First-principles data

Crystal	Symmetry	Method	Result	expt.
rhombohedral In3VO6	R-3, rhombohedral	G₀W₀@HSE06	least direct gap within one spin by G0W0 from HSE06 2.25 eV; splitting of the conduction edge between the spins by G0W0 from HSE06 0.09 eV; band gap by G0W0 from HSE06 1.93 eV; splitting of the valence edge between the spins by G0W0 from HSE06 2.34 eV	-
(1 0 1) triclinic TiV5 surface	P-1, triclinic	r²SCAN	surface energy 2.38 J/m2	-
trigonal Mg2VO3	P-3m1, trigonal	r²SCAN+U	shear modulus 125 GPa; Young's modulus 303 GPa	-
monoclinic Na2Pb3S4	C2/m, monoclinic	HSE	theoretical least direct gap 2.13 eV; theoretical band gap with spin-orbit coupling 1.77 eV	-
tetragonal LaMnRhSi2	I-4m2, tetragonal	r²SCAN	formation energy -0.88 eV/atom	-
rhombohedral Cs2Ca2TeO6	R-3, rhombohedral	r²SCAN	volume 18.8 Å³/atom	-
(1 1 1) monoclinic Sr2ScF7 surface	P2_1/c, monoclinic	r²SCAN	surface energy 0.64 J/m2	-
monoclinic Ti2VO5	Cm, monoclinic	r²SCAN+U	net magnetic moment 0.25 μB/atom	-
rhombohedral BaZr(BO3)2	R-3c, rhombohedral	HSE	theoretical band gap 6.03 eV	-
orthorhombic Ca3CdO4	Cmmm, orthorhombic	r²SCAN	shear modulus 71 GPa; Young's modulus 179 GPa	-
tetragonal WFe2	I4/mmm, tetragonal	r²SCAN	net magnetic moment 1.38 μB/atom	-
wurtzite CdSe	P6_3mc, hexagonal	HSE	theoretical least direct gap 1.58 eV	band gap = 1.7 eV (300 K)